Computed values

Crystal	Symmetry	Case	Theory	Remark	Result
Ag3NbO4	C2/c	-	r²SCAN	-	formation energy -1.32 eV/atom
CeGe24Si11O72	P2	-	HSE06	-	calculated band gap 4.22 eV
Sr10O4(AsO3)3(AsO4)	P1	-	HSE06	-	calculated band gap 4.57 eV
Zr4Co2C	Fd-3m	-	r²SCAN	-	largest atomic moment 1.45 μB; magnetisation 0.00 T; size of the spin polarisation at Fermi level 0.00 %; lead of parallel spins over the best other order -64 meV per magnetic atom
Sr2Zr11CdAl2Bi2	I4/mmm	-	PBEsol	-	bulk modulus 72 GPa
BAsSe3	P2_1/c	-	r2SCAN+rVV10	-	magnetic moment 0.00 μB/atom
Hf2Ni	I4/mcm	(100) face, no spin	r²SCAN	-	surface energy 2.14 J/m2
tristrontium silicate (Sr3SiO5)	P4/ncc	H interstitial (H_i)	derived from the study of a defect (r2SCAN, against HSE06's band edges), and from the study of self-trapping (r2SCAN, with the carrier's self-interaction removed)	-	cost of replacing a hole by a proton -1.01 eV
CeTh6HfO16	F-43m	-	r²SCAN	-	bulk modulus 160 GPa
CoTe3	Pnnm	-	r2SCAN+rVV10	-	formation energy -0.12 eV/atom
AlCrTi2Ta2O12	Cmmm	-	HSE06	-	volume 10.5 Å³/atom
CaPb3Ru4O14	R-3m	-	r²SCAN	-	formation energy -1.40 eV/atom
Li2AgIn4Rh5F30	P-3	(0001) face	r²SCAN	-	ionization potential 5.59 eV
PtSn4	P3_121	(10-12) face	r²SCAN	-	surface energy 0.45 J/m2
MnNi3	P6_3/mmc	-	r²SCAN	-	bulk modulus 184 GPa
HfSiAs	P4/nmm	-	r²SCAN	-	density 8.82 g/cm³; energy above competing phases 21 meV/atom; cohesive energy 5.38 eV/atom; states at Fermi level 0.30 per eV per atom
Cs9Ag3Sb2I6	R-3m	-	r2SCAN+rVV10	-	calculated band gap 1.76 eV
Ga4Al5Sb9	C2	-	r2SCAN+rVV10	-	magnetic moment 0.00 μB/atom
Pt5Al	P-62m	-	r²SCAN	-	calculated band gap 0.00 eV
In2SiO5	C2/c	ion: O, by: vacancy, directions: 1	a search for hops corrected in HSE06 (with a learned potential, which alone relaxed some or all structures)	here with no correction for the supercell's size	migration barrier for O by vacancies along the easiest path, by HSE06 0.76 eV
HfGeSi	Cmcm	-	r²SCAN	-	density 9.10 g/cm³; energy above competing phases 52 meV/atom; cohesive energy 5.49 eV/atom; states at Fermi level 0.21 per eV per atom
SrTi3Sb4	Fmmm	-	r²SCAN	-	magnetic moment 0.00 μB/atom
Ba3La4Ge13	Cmcm	-	r²SCAN	-	bulk modulus 51 GPa
ScNbSi	I4/mmm	(001) face	r²SCAN	-	work function 2.93 eV